Simulation summary

According to r2SCAN+rVV10, a surface Mo atom (bonded to 2 O and 10 Mo, and to O of the adsorbate; 1.1 Å below the adsorbate-free surface's top heavy atom) beside intact adsorbed Hf(OMe)4 on O-covered Mo(110) (0.50 ML, threefold sites, 2×1) (adsorbed at an areal density of 0.89/nm²) has a minimum bond distance r$_{min}$(Mo–O) of 2.05 Å, a max. Mo-O bond distance of 2.15 Å, a smallest bonded Mo–Mo distance of 2.52 Å, a d$_{max}$(Mo–Mo) of 3.28 Å and a distance from surface Mo to the bonded O atom of the adsorbate of 2.36 Å.

According to r2SCAN+rVV10, a Mo atom (in Cl2HMoO2; bonded to 2 O and 2 Cl, and to O of the surface) of the adsorbed product of the step O-MoOCl3* + H2O → O-MoOCl2(OH)* + HCl (earlier: MoOCl4 binds at O-H and loses Cl as HCl) on hydroxylated α-cristobalite SiO$_2$(101) (single silanols, 4.9 OH/nm²) (adsorbed at an areal density of 0.61/nm²) (remark: the product may have lower forms) has a minimum bond distance r$_{min}$(Mo–O) of 1.65 Å, a max. Mo-O bond distance of 1.83 Å, a minimum bond distance r$_{min}$(Mo–Cl) of 2.36 Å, a max. Mo-Cl bond distance of 2.38 Å, a bond length between adsorbate Mo and surface O of 1.88 Å and a height along the surface normal, measured from the adsorbate-free slab's topmost heavy atom of 1.6 Å.

According to r2SCAN+rVV10, a Mo atom (in ClMoO2; bonded to 2 O and Cl, and to O of the surface) of reacted MoO2Cl2 (split into ClMoO2 (on Hf and O) and Cl (on Hf)) on amorphous HfO$_2$ with 6.7 F atoms/nm² (adsorbed at an areal density of 0.84/nm²) (remark: one small patch, and a learned potential made the glass; the surface is metastable, as it has a lower form; other products may be lower) has a minimum bond distance r$_{min}$(Mo–O) of 1.73 Å, a max. Mo-O bond distance of 1.74 Å, a bond distance R(Mo–Cl) of 2.24 Å, a bond length between adsorbate Mo and surface O of 1.74 Å and a height along the surface normal, measured from the adsorbate-free slab's topmost heavy atom of -1.0 Å.

According to r2SCAN+rVV10, a Mo atom (bonded to 2 O and 2 Cl, and to 2 Ru and Al of the surface) of intact adsorbed MoO2Cl2 on clean RuAl(110) slab (adsorbed at an areal density of 1.00/nm²) (remark: partly dissociated, with a bond stretched by over 18%; at best metastable, as a reacted form is lower) has a minimum bond distance r$_{min}$(Mo–O) of 1.67 Å, a max. Mo-O bond distance of 1.95 Å, a minimum bond distance r$_{min}$(Mo–Cl) of 2.40 Å, a max. Mo-Cl bond distance of 2.78 Å, a length of the shortest bond from molybdenum to surface ruthenium of 2.50 Å and a longest Mo–Ru(surf) bond length of 2.73 Å.

According to r2SCAN+rVV10, a Mo atom (in MoO2; bonded to 2 O, and to 2 O of the surface) of the adsorbed product of the step O-H* + O-MoO2Cl* → (O)2MoO2* + HCl (earlier: MoO2Cl2 binds at O-H and loses Cl as HCl) on amorphous InGaZnO4 with 6.9 OH per nm² (coverage 0.86 per nm²) (remark: one small patch, and a learned potential made the glass; the surface is metastable, as it has a lower form; the product may have lower forms) has a minimum bond distance r$_{min}$(Mo–O) of 1.69 Å, a max. Mo-O bond distance of 1.73 Å, a length of the shortest bond from molybdenum to surface oxygen of 1.84 Å, a longest Mo–O(surf) bond length of 1.85 Å and a height along the surface normal, measured from the adsorbate-free slab's topmost heavy atom of 0.1 Å.

According to r2SCAN+rVV10, a Mo atom (in ClMoO2; bonded to 2 O and Cl, and to O of the surface) of the adsorbed product of the step O-H* + MoO2Cl2 → O-MoO2Cl* + HCl on hydroxylated rutile SnO2(110), with 4.7 terminal OH and 4.7 bridging OH per nm² (adsorbed at an areal density of 0.78/nm²) (remark: the product may have lower forms) has a minimum bond distance r$_{min}$(Mo–O) of 1.68 Å, a max. Mo-O bond distance of 1.72 Å, a bond distance R(Mo–Cl) of 2.29 Å, a bond length between adsorbate Mo and surface O of 1.81 Å and a height along the surface normal, measured from the adsorbate-free slab's topmost heavy atom of 1.6 Å.